At the LDA level, Mg2Cu (space group P4/mmm) shows an enthalpy of formation of 0.09 eV/atom. Experiment gives Mg2Cu (Fddd) a formation enthalpy of -28.8 kJ/mol (298 K).

At the HSE06 level, triclinic MgCd3ZnS3Se2 (space group #1) (ordered P1 structure with 47% unlike-atom pairs) shows a mass density of 4.525 g/cm3, a mean NN distance of 2.473 angstrom, a cell length a of 7.187 angstrom, a lattice parameter b of 8.237 angstrom and a c lattice constant of 9.238 angstrom.

According to vdW-DF3-opt2, orthorhombic ordered TaSi0.5Ge0.5 (space group #26) has a theoretical band-gap energy of 0.00 eV.

According to SevenNet-l3i5 (machine-learned potential), monoclinic WMo3P6Sb2 (space group #8) has a V/N of 16.6 A^3/atom.